{"formula": "amorphous In-Ga-Zn oxide (In:Ga:Zn = 1:1:2)", "case": "metal with a share of the trapped electrons at an O vacancy holding one H (charge -1; with two electrons trapped on metals)", "xc": "r2SCAN ΔSCF", "remark": "not checked against measurements; a learned potential made the glass; without the cell's charged background, about 0.2 eV higher per unit of positive charge; most sites may ionize in a larger cell; some sites include a lasting rearrangement of the glass; most sites are probably less stable than at charge +1", "ΔE_B(Zn 2p) relative to the Zn average in the defect-free film (mean of 14 sites where the atom is Zn) [eV]": -0.02, "Zn 2p binding energy minus its mean value in the defect-free film (minimum over 14 Zn sites) [eV]": -0.43, "Zn 2p core-level shift (CLS) from the mean Zn 2p BE of the defect-free film, maximum across the 14 sites that are Zn [eV]": 0.64}
{"formula": "amorphous GaZnO_x (Ga/Zn = 1/1)", "case": "Zn atom (neighbours O at 1.90, 1.91 and 1.94 Å; nearest metal Zn at 2.83 Å), no defects, quench #5", "xc": "LAK ΔSCF on r2SCAN geometries", "remark": "not checked against measurements; a learned potential made the glass", "Zn 2p core-level shift (CLS) from the mean Zn binding energy in the pristine film [eV]": 0.71}